## Ca2In5Ga in I4/mmm, Pb substituting for In (next to 4 Ca, 2 Ga and 6 In), 1 in 20
DFT-r2SCAN results
density of states within about 0.4 eV of the Fermi level: 0.459 states/eV per atom

## WMo2Cr in P4mm, no. 99, tantalum at the tungsten position (Ta(W)), 1 out of 8
DFT-HSE06 results
density of states within about 0.4 eV of the Fermi level: 0.387 states/eV per atom

## Ba2ZrFeO6 in I4/mmm, no. 139, neutral vacancy on the barium sublattice (V(Ba)), 30-atom host supercell
DFT-HSE06 results
density of states within about 0.4 eV of the Fermi level: 0.081 states/eV per atom
spin polarisation near the Fermi level: 98.23 %
net spin moment of the cell: 10 μB
largest spin moment on one atom: 3.356 μB

## Ti2MoC2Si in P63mc, no. 186, neutral vacancy on the carbon sublattice (V(C)) (next to 6 Ti), 48-atom host supercell
DFT-PBEsol results
density of states within about 0.4 eV of the Fermi level: 0.377 states/eV per atom

## CuAl2-type Ta2Ni, palladium at the nickel position (Pd(Ni)), 1 out of 8
DFT-r2SCAN results
density of states within about 0.4 eV of the Fermi level: 0.833 states/eV per atom

## MAX-phase Mo2GaC, silicon at the gallium position (Si(Ga)), 1 out of 8
DFT (LDA) results
density of states within about 0.4 eV of the Fermi level: 0.576 states/eV per atom

## Sc2Ti2BiSb in I4mm, no. 107
DFT-HSE06 results
density of states within about 0.4 eV of the Fermi level: 0.834 states/eV per atom

## TiMoSiC3 in P3m1, no. 156, germanium at the carbon position (Ge(C)) (site 1 of 6), 1 out of 18
r2SCAN+rVV10+SOC results
density of states within about 0.4 eV of the Fermi level: 0.231 states/eV per atom